According to PW91, trigonal ScAlN2 (P3m1) (under biaxial strain of +2.4% in the (0001) plane) has a total energy per atom referenced to zero strain of 8.935 meV atom⁻¹ and an average in-plane stress (tensile positive) of 4.339 GPa. At the SevenNet-l3i5 (machine-learned potential) level, rock-salt tantalum carbide (under biaxial strain of +0.5% in the (001) plane) shows a total energy per atom referenced to zero strain of 1.265 meV atom⁻¹ and an average in-plane stress (tensile positive) of 3.566 GPa. According to PET-OMat-S+D3(BJ) (machine-learned potential), wurtzite aluminum nitride (P6_3mc) (under biaxial strain of -1% in the (0001) plane) has a total energy per atom referenced to zero strain of 3.140 meV atom⁻¹ and an average in-plane stress (tensile positive) of -4.952 GPa. According to r²SCAN, trigonal SnSi3 (P3m1) (-2.4% equibiaxial strain in (0001), other strain components zero) has a total energy per atom referenced to zero strain of 17.28 meV atom⁻¹ and an average in-plane stress (tensile positive) of -5.129 GPa. At the PET-MAD-S 1.6 (machine-learned potential) level, wurtzite zinc oxide (P6_3mc) (+1% equibiaxial strain in (0001), other strain components zero) shows a total energy per atom referenced to zero strain of 2.435 meV atom⁻¹ and an average in-plane stress (tensile positive) of 3.244 GPa. According to PET-MAD-S 1.6 (machine-learned potential), B2AsSb (R3m) (+4.5% biaxial strain in the (11-20) plane, other dimensions held) has a total energy per atom referenced to zero strain of 54.35 meV atom⁻¹ and an average in-plane stress (tensile positive) of 10.97 GPa. According to PET-OMat-S (machine-learned potential), NaCl-type lanthanum monosulfide (under biaxial strain of -2.4% in the (001) plane) has a total energy per atom referenced to zero strain of 19.75 meV atom⁻¹ and an average in-plane stress (tensile positive) of -5.603 GPa. At the vdW-DF-cx level, tetragonal Ge3Si (P-4m2) (under biaxial strain of +3% in the (001) plane) shows a total energy per atom referenced to zero strain of 15.24 meV atom⁻¹ and an average in-plane stress (tensile positive) of 3.430 GPa.